{"compound": "GaN", "system": "substitutional indium on the gallium site next to a vacant nitrogen site, charge +2, spin 1/2, about Cs symmetry, nucleus: Ga with 4 N at 1.94 to 1.95 Å, 3.29 Å from the atom with the most spin, mean of 2 alike", "method": "HSE06", "remark": "rough, as it's sensitive to the k-mesh; the isotropic part lacks core polarization", "principal value of A(⁶⁹Ga) closest to zero [MHz]": 14.9, "middle principal value of A(⁶⁹Ga) by magnitude [MHz]": 15.4, "gallium-69 hyperfine parameter along the principal axis of strongest coupling [MHz]": 20.2}
{"compound": "GaP", "system": "substitutional cadmium on the gallium site next to the hydrogen interstitial, charge -1, spin 1/2, about C3v symmetry, nucleus: Ga with 4 P at 2.33 to 2.37 Å, 7.75 Å from the atom with the most spin, mean of 3 alike", "method": "HSE06", "remark": "this charge is never the stable one; the isotropic part lacks core polarization", "principal value of A(⁶⁹Ga) closest to zero [MHz]": 43.0, "middle principal value of A(⁶⁹Ga) by magnitude [MHz]": 44.0, "gallium-69 hyperfine parameter along the principal axis of strongest coupling [MHz]": 48.6}
{"compound": "GaAs", "system": "substitutional chromium on the gallium site, charge 0, spin 3/2, about C3v symmetry, nucleus: Ga with 4 As at 2.44 to 2.45 Å, 4.1 Å from the atom with the most spin, mean of 3 alike", "method": "HSE06", "remark": "the isotropic part lacks core polarization", "principal value of A(⁶⁹Ga) closest to zero [MHz]": 37.7, "middle principal value of A(⁶⁹Ga) by magnitude [MHz]": 38.0, "gallium-69 hyperfine parameter along the principal axis of strongest coupling [MHz]": 42.4}
{"compound": "ordered Hf₀.₅Zr₀.₅O₂", "space_group": "Pc", "system": "substitutional gallium on the hafnium site next to the hydrogen interstitial, polar orthorhombic phase, Hf and Zr in alternate (001) planes, charge +1, spin 1/2, about C1 symmetry, nucleus: Ga with 5 O at 1.92 to 2.01 Å and 1 H at 2.15 Å, part of the defect, 2.5 Å from the atom with the most spin", "method": "HSE06", "remark": "a lower, rearranged state exists; the isotropic part lacks core polarization", "principal value of A(⁶⁹Ga) closest to zero [MHz]": -29.1, "middle principal value of A(⁶⁹Ga) by magnitude [MHz]": -31.8, "gallium-69 hyperfine parameter along the principal axis of strongest coupling [MHz]": -32.1}
{"compound": "β-Ga₂O₃", "system": "substitutional magnesium on the gallium site next to substitutional silicon on the gallium site, charge +1, spin 1/2, on the Ga site with 4 O at a mean 1.84 Å and the Ga site with 6 O at a mean 2.00 Å, about C1 symmetry, nucleus: Ga with 4 O at 1.83 to 1.87 Å, 4.36 Å from the atom with the most spin", "method": "HSE06", "remark": "the isotropic part lacks core polarization", "principal value of A(⁶⁹Ga) closest to zero [MHz]": -3.05, "middle principal value of A(⁶⁹Ga) by magnitude [MHz]": -6.94, "gallium-69 hyperfine parameter along the principal axis of strongest coupling [MHz]": -7.36}